Calculated properties

gaseous Co(EtCp)F, name: (ethylcyclopentadienyl)fluorocobalt by ωB97M-V//ωB97X-D3(BJ) (remark: spin-contaminated) → C 2p character of the orbital vacated on vertical ionization 83 %, Co 3d character of the orbital vacated on vertical ionization 9 %, root-mean-square (RMS) radius of the orbital from which the electron is removed in vertical ionization 1.9 Å